According to DFT-LDA, 1L SnGeSSe (SnS-type, top Ge/S, bottom Sn/Se) (in a form that is relaxed from a start with the two planes slid opposite ways, and the metals close together between the chalcogens, on the polar form's lattice) (remark: not checked against measurements) has a relative energy (polar phase set to zero) of 64.46 meV per 4-atom cell. At the r2SCAN on HSE06 geometries level, a Rh substitutional on Zr in monoclinic ZrO2 (P2_1/c) (charge 0, spin 1/2, about C1 symmetry, nucleus: Zr with 7 O at 2.06 to 2.28 Å, 3.41 Å from the atom with the most spin) shows a spin density integrated over the atom's Voronoi cell of 0.002 electrons. At the r2SCAN ΔSCF on r2SCAN+rVV10 geometries level, a surface Ta atom (bonded to 4 N, and to O and C of the adsorbate; 0.5 Å below the adsorbate-free surface's top heavy atom; one of 2 alike) beside intact adsorbed CO2 on distorted form of the adsorbate-free c-TaN(100) surface (adsorbed at a surface density of 0.65 × 10¹⁴ per cm²) (remark: its lab check passed, but had no case like this; the thin slab distorts; the surface is metastable, as it has a lower form; the slab is probably too thin, so it may be 0.4 eV off; a bond of the surface opens) shows a Ta 4f7/2 CLS relative to the substrate component of -0.15 eV, a Ta 4f7/2 CLS in the initial-state approximation, relative to the substrate peak of -0.37 eV and a Ta 4f7/2 core-level shift from the substrate line (final-state part only) of 0.22 eV. At the LAK on r2SCAN geometries level, AlAs (F-43m) with 6.25% of the Al atoms replaced by Mg (1.4×10²¹ cm⁻³) (periodic dopants in the neutral charge state, lattice vectors of the r2SCAN-relaxed undoped host, spin-orbit effects omitted) (remark: not checked against measurements) shows an EV(doped) − EV(undoped) with the host cores aligned of 0.119 eV, an unfolded spectral weight of the valence band maximum of 93 %, a magnesium character of the valence band edge of 1.2 %, a doping-induced conduction band edge shift (aligned at the host cores) of 0.091 eV, a conduction-band-edge spectral weight after doping of 98 % and a Mg-projected weight of the conduction-band edge of 1.0 %.